DFT results

compound; system; method; remark; log10 of the reverse rate constant in s⁻¹ (250 °C); Arrhenius activation energy of desorption of the gaseous product (250 °C) [eV]; log10 of the rate constant of desorption of the gaseous product in s⁻¹ (250 °C)
disordered RuO2 layer on Ru(0001), with 3.8 OH per nm² (a model of ruthenium's native oxide); "reaction C2H3O2* + H2O → AcOH + OH* at a full inhibitor layer of acetic acid (bound by AcOH + OH* → C2H3O2* + H2O; 3.8 per nm²), 1.57 nm² cell, gas at 10 Pa"; transition-state theory on rev-vdW-DF2//r2SCAN+rVV10; "r2SCAN+rVV10 missed its lab check on layers' densities and losses; a structure isn't fully relaxed; its electronic state is in doubt; one patch of a glass that a learned potential made; other bonds change too; with estimated vibrations"; 12.3; 0.79; 10.4